First-principles data

## gas-phase reaction CoCp2 + HF → CoCpF + CpH
transition-state theory on ωB97M-V//PBE0-D3(BJ) results
remark: not checked against measurements; unsure, as CCSD(T) disagrees; a ground state's spin is unsure; the products need a change of spin; the barrier from the reactants' complex may be much higher
log10 of the pseudo-first-order rate constant in s⁻¹ at 100 Pa of co-reactant and 200 °C: -6.0
log10 of the pseudo-first-order rate constant in s⁻¹ at 100 Pa of co-reactant and 300 °C: -4.4
log10 of the pseudo-first-order rate constant in s⁻¹ at 100 Pa of co-reactant and 400 °C: -3.2

## the gas-phase reaction SiMe3(NMe2) + NH3 → SiMe2(NH2)(NMe2) + CH4
transition-state theory on ωB97M-V//PBE0-D3(BJ) results
remark: not checked against measurements; the barrier from the reactants' complex may be much higher
log10 of the pseudo-first-order rate constant in s⁻¹ at 100 Pa of co-reactant and 200 °C: -21.4
log10 of the pseudo-first-order rate constant in s⁻¹ at 100 Pa of co-reactant and 300 °C: -17.3
log10 of the pseudo-first-order rate constant in s⁻¹ at 100 Pa of co-reactant and 400 °C: -14.4

## gas-phase reaction InEt2(hmds) + HF → InEtF(hmds) + C2H6, hmds: bis(trimethylsilyl)amido
transition-state theory on CCSD(T)//PBE0-D3(BJ) results
remark: not checked against measurements; the barrier from the reactants' complex may be much higher
log10 of the pseudo-first-order rate constant in s⁻¹ at 100 Pa of co-reactant and 200 °C: -0.6
log10 of the pseudo-first-order rate constant in s⁻¹ at 100 Pa of co-reactant and 300 °C: -0.1
log10 of the pseudo-first-order rate constant in s⁻¹ at 100 Pa of co-reactant and 400 °C: 0.3

## gas-phase reaction Sn(OiPr)4 + NH3 → Sn(NH2)(OiPr)3 + iPrOH
transition-state theory on PBE0-D3(BJ) results
remark: not checked against measurements; the saddle lies below the separated products; the barrier from the reactants' complex may be much higher
log10 of the pseudo-first-order rate constant in s⁻¹ at 100 Pa of co-reactant and 200 °C: 1.5
log10 of the pseudo-first-order rate constant in s⁻¹ at 100 Pa of co-reactant and 300 °C: 1.7
log10 of the pseudo-first-order rate constant in s⁻¹ at 100 Pa of co-reactant and 400 °C: 1.8

## gas-phase reaction SiHMe(OEt)2 + HF → SiMeF(OEt)2 + H2
transition-state theory on CCSD(T)//PBE0-D3(BJ) results
remark: not checked against measurements; the barrier from the reactants' complex may be much higher
log10 of the pseudo-first-order rate constant in s⁻¹ at 100 Pa of co-reactant and 200 °C: -9.9
log10 of the pseudo-first-order rate constant in s⁻¹ at 100 Pa of co-reactant and 300 °C: -7.7
log10 of the pseudo-first-order rate constant in s⁻¹ at 100 Pa of co-reactant and 400 °C: -6.2

## gas-phase reaction AlEt3 + NH3 → AlEt2(NH2) + C2H6
transition-state theory on r2SCAN-D4//PBE0-D3(BJ) results
remark: not checked against measurements; the barrier from the reactants' complex may be much higher
log10 of the pseudo-first-order rate constant in s⁻¹ at 100 Pa of co-reactant and 200 °C: 2.9
log10 of the pseudo-first-order rate constant in s⁻¹ at 100 Pa of co-reactant and 300 °C: 2.8
log10 of the pseudo-first-order rate constant in s⁻¹ at 100 Pa of co-reactant and 400 °C: 2.8

## gas-phase reaction RhCl3 + SiH4 → RhHCl2 + SiH3Cl
transition-state theory on r2SCAN-D4//PBE0-D3(BJ) results
remark: not checked against measurements; a ground state's spin is unsure; the reactants first form a complex; the products need a change of spin; a lower saddle may have been missed; oxidative addition wasn't searched; at the collision or kT/h limit
log10 of the pseudo-first-order rate constant in s⁻¹ at 100 Pa of co-reactant and 300 °C: 6.8
log10 of the pseudo-first-order rate constant in s⁻¹ at 100 Pa of co-reactant and 400 °C: 6.8

## gas-phase reaction TiCp(NMe2)3 + H2 → TiH(NMe2)3 + CpH
transition-state theory on CCSD(T)//PBE0-D3(BJ) results
remark: not checked against measurements
log10 of the pseudo-first-order rate constant in s⁻¹ at 100 Pa of co-reactant and 200 °C: -18.8
log10 of the pseudo-first-order rate constant in s⁻¹ at 100 Pa of co-reactant and 300 °C: -14.8
log10 of the pseudo-first-order rate constant in s⁻¹ at 100 Pa of co-reactant and 400 °C: -12.0

## the gas-phase reaction NbCl5 + H2O → NbCl4(OH) + HCl
transition-state theory on ωB97M(2)//PBE0-D3(BJ) results
remark: not checked against measurements; the barrier from the reactants' complex may be much higher
log10 of the pseudo-first-order rate constant in s⁻¹ at 100 Pa of co-reactant and 200 °C: 1.3
log10 of the pseudo-first-order rate constant in s⁻¹ at 100 Pa of co-reactant and 300 °C: 1.6
log10 of the pseudo-first-order rate constant in s⁻¹ at 100 Pa of co-reactant and 400 °C: 1.8

## gas-phase reaction InMe2(dmp) + H2O → InMe2(OH) + NMe2Pr, dmp: 3-dimethylaminopropyl
transition-state theory on ωB97M(2)//PBE0-D3(BJ) results
remark: not checked against measurements; the barrier from the reactants' complex may be much higher
log10 of the pseudo-first-order rate constant in s⁻¹ at 100 Pa of co-reactant and 200 °C: -6.6
log10 of the pseudo-first-order rate constant in s⁻¹ at 100 Pa of co-reactant and 300 °C: -5.1
log10 of the pseudo-first-order rate constant in s⁻¹ at 100 Pa of co-reactant and 400 °C: -3.9

## gas-phase reaction NiCp2 + H2 → NiCpH + CpH
transition-state theory on ωB97M-V//PBE0-D3(BJ) results
remark: not checked against measurements; oxidative addition wasn't searched
log10 of the pseudo-first-order rate constant in s⁻¹ at 100 Pa of co-reactant and 200 °C: -12.9
log10 of the pseudo-first-order rate constant in s⁻¹ at 100 Pa of co-reactant and 300 °C: -9.7
log10 of the pseudo-first-order rate constant in s⁻¹ at 100 Pa of co-reactant and 400 °C: -7.6

## gas-phase reaction Ir(EtCp)(CO)2 + NH3 → Ir(NH2)(CO)2 + EtCpH
transition-state theory on ωB97M-V//PBE0-D3(BJ) results
remark: not checked against measurements; the saddle lies below the separated products; the barrier from the reactants' complex may be much higher
log10 of the pseudo-first-order rate constant in s⁻¹ at 100 Pa of co-reactant and 200 °C: -12.5
log10 of the pseudo-first-order rate constant in s⁻¹ at 100 Pa of co-reactant and 300 °C: -10.0
log10 of the pseudo-first-order rate constant in s⁻¹ at 100 Pa of co-reactant and 400 °C: -8.2